First-principles data

ZnAlPSe [P3m1]
functional: r2SCAN+rVV10
average volume per atom: 21 Å3/atom

ScHf$_{2}$Ti$_{6}$N$_{11}$ [C2/m, monoclinic]
functional: r2SCAN meta-GGA
formation energy: -1.8 eV atom⁻¹

Lu$_{2}$ZrN$_{3}$ [P6$_{3}$/mmc, hexagonal], (10$\bar{1}$4)-oriented surface
functional: r2SCAN meta-GGA
work function Φ: 3.4 eV

AlVO$_{3}$ [R$\bar{3}$, rhombohedral]
functional: HSE06 hybrid DFT
average volume per atom: 9 Å3/atom

ordered Na$_{0.25}$Li$_{1.75}$O [R$\bar{3}$m, rhombohedral]
functional: r2SCAN meta-GGA
average volume per atom: 9 Å3/atom

Hf2N2Te [P-3m1]
functional: GGA-PBEsol
shear elastic modulus: 77 GPa
E-modulus: 197 GPa

Sc2RuGa [Fm-3m], (110) surface
functional: r2SCAN meta-GGA
r2SCAN E$_{ads}$(CH$_{4}$, molecular): -0.15 eV

WTeO6 [R-3]
functional: HSE06 hybrid DFT
formation energy: -1.4 eV atom⁻¹

Mn$_{4}$RuSiB$_{2}$ [I4/mcm, tetragonal], (114)-oriented surface
functional: r2SCAN meta-GGA
surface energy: 2.3 J m⁻²

TaGe$_{2}$ [P6$_{2}$22, hexagonal], (10$\bar{1}$0)-oriented surface
functional: r2SCAN meta-GGA
surface energy: 1.6 J m⁻²

TiWO$_{5}$ [Cc, monoclinic]
functional: r2SCAN meta-GGA
shear elastic modulus: 31 GPa
E-modulus: 73 GPa

Sr3YAlNb4SiO14 [P21]
functional: SCAN
calculated band gap: 1.7 eV

Zr$_{5}$As$_{3}$O [P6$_{3}$/mcm, hexagonal], (11$\bar{2}$2)-oriented surface
functional: r2SCAN meta-GGA
work function Φ: 3.5 eV

LiTaO$_{2}$ [P6$_{3}$/mmc, hexagonal], compare: mixture
functional: BEEF-vdW against the same mixture
BEEF-vdW energy relative to the mixture of competing phases: 20 meV atom⁻¹

Cs$_{2}$PtTe$_{2}$ [Cmmm, orthorhombic]
functional: r2SCAN+rVV10
calculated E$_{g}$ (direct): 1.68 eV

ordered CaHf$_{0.5}$Ti$_{0.5}$O$_{3}$ [P2$_{1}$/c, monoclinic]
functional: r2SCAN+U
calculated E$_{g}$ (direct): 2.86 eV
calculated electronic band gap E$_{g}$ with SOC included: 2.83 eV

Sc$_{5}$As$_{4}$Se [R3m, rhombohedral]
functional: r2SCAN meta-GGA
B$_{0}$: 90 GPa

CsRbPdGe$_{2}$ [Pmma, orthorhombic], (101)-oriented surface
functional: r2SCAN+rVV10
work function Φ: 1.7 eV

CoMoN2 [P63/mmc], (11-24) surface
functional: r2SCAN meta-GGA
work function Φ: 4.5 eV

FeCoAlSi [F-43m]
functional: r2SCAN meta-GGA
B$_{0}$: 215 GPa

Sr$_{2}$Ir$_{2}$Zn [P$\bar{3}$m1, trigonal]
functional: r2SCAN+rVV10
shear elastic modulus: 21 GPa
E-modulus: 55 GPa

YAgSe2 [P-421m]
functional: r2SCAN meta-GGA
B$_{0}$: 59 GPa

Zr2WC3 [C2/m]
functional: r2SCAN meta-GGA
average volume per atom: 12 Å3/atom

Th$_{2}$CSb [R$\bar{3}$m, rhombohedral]
functional: r2SCAN meta-GGA
shear elastic modulus: 52 GPa
E-modulus: 135 GPa